When Si₃Ge:Sb (P-4m2, [Sb] = 2.5×10²⁰ cm⁻³, 2.08% of Ge sites) (long-range-ordered alloy, regularly spaced neutral dopants, constrained to the pristine r2SCAN cell, no SO coupling) is calculated with TASK on r²SCAN geometries (remark: not checked against measurements), the rigid-band EF − E_CBM of the pure host at equal electron concentration is 0.297 eV and the Fermi-level density of states N(EF) for the same number of electrons in rigid host bands is 2.2e+21 per eV per cm³.
We ran TASK on r²SCAN geometries on 0.781 at.% Sb-substituted Si (Fd-3m, impurity density 3.9×10²⁰ cm⁻³) (periodic dopants in charge state q = 0, undoped lattice parameters from r2SCAN, w/o SOC) (remark: not checked against measurements) and found that its Fermi level position above the CBM (pristine host, same electron density, compensating jellium) is 0.169 eV.
When 4H-SiC (P63mc) with a substitutional Sb concentration of 1.0×10²¹/cm³ (2.08% of Si lattice sites) (neutral dopant in a periodic supercell, hexagonal site with 4 C neighbors, undoped r2SCAN lattice parameters, 3m site symmetry, without SOC) is calculated with r²SCAN (remark: not checked against measurements; another form is close in energy, and other methods may prefer it), the rigid-band EF − E_CBM of the pure host at equal electron concentration is 0.331 eV and the Fermi-level density of states N(EF) for the same number of electrons in rigid host bands is 6.6e+21 per eV per cm³.
When SnO2 (P42/mnm) with F on 3.12% of the O sites (1.7×10²¹ cm⁻³) (periodic array of neutral dopants, at the undoped r2SCAN lattice, no spin-orbit coupling) is calculated with r²SCAN (remark: not checked against measurements), the Fermi level relative to the conduction band minimum is 1.560 eV.
We ran LAK on r²SCAN geometries on Si3Ge (P-4m2) with Bi on 2.08% of the Ge sites (2.5×10²⁰ cm⁻³) (ordered alloy, periodic array of neutral dopants, at the undoped r2SCAN lattice, no spin-orbit coupling) (remark: not checked against measurements) and found that its rigid-band EF − E_CBM of the pure host at equal electron concentration is 0.226 eV and its Fermi-level density of states N(EF) for the same number of electrons in rigid host bands is 2.7e+21 per eV per cm³.
When 4H-SiC (P63mc) with a substitutional P concentration of 1.0×10²¹/cm³ (2.08% of C lattice sites) (neutral dopant in a periodic supercell, hexagonal site with 4 Si neighbors, undoped r2SCAN lattice parameters, 3m site symmetry, without SOC) is calculated with TASK on r²SCAN geometries (remark: not checked against measurements; another form is close in energy, and other methods may prefer it), the rigid-band EF − E_CBM of the pure host at equal electron concentration is 0.380 eV and the Fermi-level density of states N(EF) for the same number of electrons in rigid host bands is 6.1e+21 per eV per cm³.
We ran r²SCAN on InAs (F-43m) with Sn replacing 3.7% of the In atoms (6.6×10²⁰ cm⁻³) (without spin-orbit coupling, r2SCAN+rVV10 cell size and shape kept as before doping, periodically spaced neutral dopants) (remark: not checked against measurements) and found that its rigid-band EF − E_CBM of the pure host at equal electron concentration is 1.344 eV and its Fermi-level density of states N(EF) for the same number of electrons in rigid host bands is 3.5e+21 per eV per cm³.
When In2O3 (Ia-3) with Si on 3.12% of the In sites (9.5×10²⁰ cm⁻³) (periodic array of neutral dopants, site beside 6 O, at the undoped r2SCAN lattice, site symmetry -3, no spin-orbit coupling) is calculated with r²SCAN (remark: not checked against measurements; another form is close in energy, and other methods may prefer it), the Fermi level relative to the conduction band minimum is 1.201 eV.
When β-Ga2O3 (C2/m) with Hf on 4.17% of the Ga sites (1.6×10²¹ cm⁻³) (periodic array of neutral dopants, site beside 6 O, at the undoped r2SCAN lattice, site symmetry m, no spin-orbit coupling) is calculated with TASK on r²SCAN geometries (remark: not checked against measurements), the rigid-band EF − E_CBM of the pure host at equal electron concentration is 1.279 eV and the Fermi-level density of states N(EF) for the same number of electrons in rigid host bands is 2.4e+21 per eV per cm³.
We ran TASK on r²SCAN geometries on GaAs (F-43m) with Se on 3.7% of the As sites (8.1×10²⁰ cm⁻³) (periodic array of neutral dopants, at the undoped r2SCAN lattice, no spin-orbit coupling) (remark: not checked against measurements) and found that its rigid-band EF − E_CBM of the pure host at equal electron concentration is 0.693 eV and its Fermi-level density of states N(EF) for the same number of electrons in rigid host bands is 3.7e+21 per eV per cm³.
We ran r²SCAN on β-Ga2O3 (C2/m) with Br on 2.78% of the O sites (1.6×10²¹ cm⁻³) (periodic array of neutral dopants, site beside 3 Ga (1 of them tetrahedral), at the undoped r2SCAN lattice, no spin-orbit coupling) (remark: not checked against measurements; forms that distort the whole host were lower) and found that its rigid-band EF − E_CBM of the pure host at equal electron concentration is 1.358 eV and its Fermi-level density of states N(EF) for the same number of electrons in rigid host bands is 2.3e+21 per eV per cm³.
We ran LAK on r²SCAN geometries on InGaZnO4 (R3m) with Ge on 6.25% of the Zn sites (7.7×10²⁰ cm⁻³) (crystal with Ga and Zn in separate layers, periodic array of neutral dopants, at the undoped r2SCAN lattice, no spin-orbit coupling) (remark: not checked against measurements) and found that its Fermi level position above the CBM (pristine host, same electron density, compensating jellium) is 1.390 eV.
When SiGe (F-43m) with P on 3.12% of the Ge sites (7.3×10²⁰ cm⁻³) (ordered alloy, periodic array of neutral dopants, at the undoped r2SCAN lattice, no spin-orbit coupling) is calculated with r²SCAN (remark: not checked against measurements), the Fermi level position above the CBM (pristine host, same electron density, compensating jellium) is 0.234 eV.
We ran LAK on r²SCAN geometries on crystalline germanium (Fd-3m) doped to 1.4×10²¹ cm⁻³ with substitutional arsenic (3.12 atomic percent) (periodic charge-neutral doping, pristine r2SCAN lattice constants, SOC not included, using the L-valley conduction band edge) (remark: not checked against measurements; the Fermi level is uncertain; the sampled k-points may miss some valleys) and found that its Fermi level relative to the conduction band minimum is 0.468 eV.
When SnO2 (P42/mnm) with W on 3.12% of the Sn sites (8.6×10²⁰ cm⁻³) (periodic array of neutral dopants, at the undoped r2SCAN lattice, no spin-orbit coupling) is calculated with LAK on r²SCAN geometries (remark: not checked against measurements), the Fermi level position above the CBM (pristine host, same electron density, compensating jellium) is 1.076 eV.
When Si (Fd-3m) with Sb on 0.463% of the Si sites (2.3×10²⁰ cm⁻³) (periodic array of neutral dopants, at the undoped r2SCAN lattice, no spin-orbit coupling) is calculated with r²SCAN (remark: not checked against measurements), the Fermi level relative to the conduction band minimum is 0.119 eV.